Within r2SCAN, $\mathrm{Pt_{Si}}$ in zircon-type ZrSiO$_4$ is found to have a d$_{min}$(Pt–O), q = -2 of 1.98 angstrom, a platinum displacement from the lattice site in the -2 charge state of 0.00 angstrom, a d$_{min}$(Pt–O), q = -3 of 1.95 angstrom, a platinum displacement from the lattice site in the -3 charge state of 0.89 angstrom, a d$_{min}$(Pt–O), q = -4 of 1.96 angstrom and a platinum displacement from the lattice site in the -4 charge state of 0.90 angstrom. Within HSE06, $\mathrm{Pt_{Ge}}$ in argutite (germania) is found to have a d$_{min}$(Pt–O), q = +1 of 1.91 angstrom, a platinum displacement from the lattice site in the +1 charge state of 0.01 angstrom, a d$_{min}$(Pt–O), q = 0 of 1.96 angstrom and a platinum displacement from the lattice site in the 0 charge state of 0.01 angstrom.